With HSE06 ΔSCF on r²SCAN+rVV10 geometries, we obtain for an O atom (in O4Ru; bonded to Ru, and to C of the surface) of reacted RuO4 (turned into CH3O4Ru (with CH3 from the slab, on Si)) on (101) surface of α-cristobalite SiO<sub>2</sub> bearing 2.4 trimethylsiloxy and 2.4 OH groups per square nanometer (coverage 0.61 per nm²) (remark: its lab check passed, but had no case like this; one of several forms of this termination; other products may be lower; less sure, as electrons probably drifted into a level that the hole pulls down) an O 1s core-electron binding energy (CEBE) from the adsorbate-free substrate's vacuum level on a scale anchored to one measured line of 537.44 eV and an oxygen 1s core-electron binding energy shift (ΔCEBE) from the same level in the substrate of 0.21 eV.